{"compound": "non-crystalline Ga2O3", "system": "72 Ga atoms, defect-free, melt-quenched sample 8", "method": "LAK on r2SCAN geometries", "remark": "such values missed their lab check; a learned potential made the glass", "site-averaged absolute value of C_Q for ⁷¹Ga (all Ga sites) [MHz]": 17.1, "magnitude of the ⁷¹Ga quadrupole coupling constant C_Q averaged over the 38 atoms with 4 O nearest neighbors [MHz]": 17.4, "magnitude of the ⁷¹Ga quadrupole coupling constant C_Q averaged over the 28 atoms with 5 O nearest neighbors [MHz]": 17.5, "magnitude of the ⁷¹Ga quadrupole coupling constant C_Q averaged over the 6 atoms with 6 O nearest neighbors [MHz]": 13.3}
{"compound": "amorphous Ga-Zn mixed oxide with a molar Ga-to-Zn ratio of 2:1", "system": "48 Ga atoms, defect-free, melt-quenched sample 4", "method": "r2SCAN with semicore states", "remark": "such values missed their lab check; a learned potential made the glass", "site-averaged absolute value of C_Q for ⁷¹Ga (all Ga sites) [MHz]": 18.2, "magnitude of the ⁷¹Ga quadrupole coupling constant C_Q averaged over the 39 atoms with 4 O nearest neighbors [MHz]": 19.2, "magnitude of the ⁷¹Ga quadrupole coupling constant C_Q averaged over the 9 atoms with 5 O nearest neighbors [MHz]": 13.9}
{"compound": "amorphous In-Ga-Zn oxide (In:Ga:Zn = 1:2:1)", "system": "36 Ga atoms, defect-free, quenched sample 7", "method": "r2SCAN with semicore states", "remark": "such values missed their lab check; a learned potential made the glass", "site-averaged absolute value of C_Q for ⁷¹Ga (all Ga sites) [MHz]": 16.9, "magnitude of the ⁷¹Ga quadrupole coupling constant C_Q averaged over the 20 atoms with 4 O nearest neighbors [MHz]": 16.4, "magnitude of the ⁷¹Ga quadrupole coupling constant C_Q averaged over the 16 atoms with 5 O nearest neighbors [MHz]": 17.5}
{"compound": "amorphous In-Ga mixed oxide with a molar In-to-Ga ratio of 3:1", "system": "18 Ga atoms, defect-free, melt-quenched sample 8", "method": "r2SCAN with semicore states", "remark": "such values missed their lab check; a learned potential made the glass", "site-averaged absolute value of C_Q for ⁷¹Ga (all Ga sites) [MHz]": 19.7, "magnitude of the ⁷¹Ga quadrupole coupling constant C_Q averaged over the 8 atoms with 4 O nearest neighbors [MHz]": 22.5, "magnitude of the ⁷¹Ga quadrupole coupling constant C_Q averaged over the 9 atoms with 5 O nearest neighbors [MHz]": 17.1}
{"compound": "amorphous In-Ga-Zn-O (In:Ga:Zn = 1:4:1)", "system": "48 Ga atoms, defect-free, melt-quenched sample 3", "method": "r2SCAN with semicore states", "remark": "such values missed their lab check; a learned potential made the glass", "site-averaged absolute value of C_Q for ⁷¹Ga (all Ga sites) [MHz]": 17.3, "magnitude of the ⁷¹Ga quadrupole coupling constant C_Q averaged over the 31 atoms with 4 O nearest neighbors [MHz]": 18.3, "magnitude of the ⁷¹Ga quadrupole coupling constant C_Q averaged over the 16 atoms with 5 O nearest neighbors [MHz]": 15.8}